Computed values

formula; symmetry; case; functional; result
Sn5Se6; #12; -; PBEsol; DOS near EF (about ±0.4 eV) 0.410 states/eV per atom
Sc5Pt4Sn; #123; -; r2SCAN; DOS near EF (about ±0.4 eV) 0.606 states/eV per atom
SrCo2Ga3; #63; Ni on the Co site (NiCo), 1 in every 8 substituted; optB86b-vdW; DOS near EF (about ±0.4 eV) 0.694 states/eV per atom
NbRuGe; #187; neutral Ru antisite on the Ge site (RuGe), 36-site supercell; r2SCAN; DOS near EF (about ±0.4 eV) 0.611 states/eV per atom
Hf2Ge; #140; Lu on the Hf site (LuHf), 1 in every 16 substituted; HSE06; DOS near EF (about ±0.4 eV) 0.353 states/eV per atom
Cr2InS4; #141; -; r2SCAN; "DOS near EF (about ±0.4 eV) 0.368 states/eV per atom; spin polarization near the Fermi level 73.82 %; maximum site-projected spin moment 3.217 μ_B"
Au5In; P2/m; -; r²SCAN+D4; DOS near EF (about ±0.4 eV) 0.292 states/eV per atom
MoPd12; #204; -; TM; DOS near EF (about ±0.4 eV) 1.197 states/eV per atom
FeCo4Ga3; #166; neutral Ga vacancy (VGa) (8-fold site), 32-site supercell; PBEsol; "DOS near EF (about ±0.4 eV) 0.658 states/eV per atom; spin polarization near the Fermi level -5.79 %; total magnetic moment per cell 18.7 μ_B; maximum site-projected spin moment 2.784 μ_B"
Rh2PdZn3; #123; neutral H in an interstitial position (H_i), 24-site supercell; HSE06; DOS near EF (about ±0.4 eV) 0.252 states/eV per atom
monoclinic tantalum(IV) telluride; #12; -; HSE06+D3(BJ); DOS near EF (about ±0.4 eV) 0.270 states/eV per atom
Rh2Pt3; I4/mmm; -; r2SCAN; DOS near EF (about ±0.4 eV) 1.530 states/eV per atom